Crystal & Case & Theory & Remark & Arrhenius activation energy for molecular desorption (250 °C) [eV] & log10(k$_{des}$/s⁻¹) for molecular desorption at 150 °C & log10(k$_{des}$/s⁻¹) for molecular desorption at 250 °C & log10(k$_{des}$/s⁻¹) for molecular desorption at 350 °C \\
\hline
amorphous SiO$_2$ with 4.1 OH per 100 Å² of surface & tricarbonyl(trimethylenemethane)ruthenium adsorbed on a full inhibitor layer of benzotriazole (bound by benzotriazole + OH* → C6H4N3* + H2O; 2.1 per nm²), 1.45 nm² surface unit cell & transition-state theory on HSE06-D3(BJ)//r2SCAN+rVV10 & not checked against measurements; one patch of a glass that a learned potential made; the slab has a lower form; with estimated vibrations & 0.73 & 8.8 & 10.5 & 11.6 \\